## Si dangling bond (backed by one Ge, one O and one Si) with Sb in place of the Si near the interface of HfO2/SiO2 on Si0.75Ge0.25(001) strained to Si, 0.6 Å from interface 1 into the Si0.75Ge0.25, whose upper (001) face abuts SiO2
DFT-r2SCAN results
remark: one site in one model; shallow levels aren't counted
stable charge across the gap of Si0.75Ge0.25: 0.00 e

## O dangling bond (backed by one Si) with F in place of the O near the interface of SiO2 on Si0.75Ge0.25(110) strained to Si, distance from interface 1 into the amorphous SiO2: 5.8 Å
DFT-r2SCAN results
remark: one site in one model; shallow levels aren't counted
stable charge across the gap of Si0.75Ge0.25: 0.00 e